ωB97M-V//r2SCAN+rVV10 predicts that isopropoxodimethylaluminium adsorbed on a full inhibitor layer of bis(dimethylamino)dimethylsilane (bound by SiMe2(NMe2)2 + H* → SiC4H12N* + C2H7N; 2.1 per nm²) on amorphous SiO2 surface bearing 4.1 OH groups per nm² (1.45 nm² cell) (remark: not checked against measurements; one patch of a glass that a learned potential made; the slab has a lower form) has a molecular ΔE_ads (negative for binding) of -1.46 eV.